r2SCAN+rVV10 and r2SCAN gives CuInTeS (Cc, #9) a strongest infrared line of 295 cm-1, a strongest infrared line's intensity of 214 km/mol, a total infrared intensity of 851 km/mol and a highest polar longitudinal frequency of 316 cm-1.